PtGe₂ (010) (Pnnm) deposited on CsPbBr₃ (010) (Pnma)
functional: r²SCAN+rVV10
shortest interfacial contact distance: 2.57 Å
interfacial dipole: -0.28 eV

TiN(111)/Si(111) contact
functional: HSE06
remark: an idealized interface; the same calculation in r2SCAN failed its lab check
ΦBn: 0.26 eV
hole barrier height: 0.89 eV

Cr₂AlC (10-10) (P6₃/mmc) deposited on Ga₂O₃ (100) (C2/m)
functional: r²SCAN+rVV10
remark: this method failed a lab check: work of separation
W_sep: 0.83 J/m2

ZrSi contact to CdS (10-10)
functional: r²SCAN
interface energy E_int: -0.07 J/m2